{"formula": "MnPd5Sn3", "sg": "P63/mcm, hexagonal", "xc": "r²SCAN", "average Bader volume per Mn atom [Å3]": 12.2, "average Bader volume per Pd atom [Å3]": 17.8, "average Bader volume per Sn atom [Å3]": 17.1}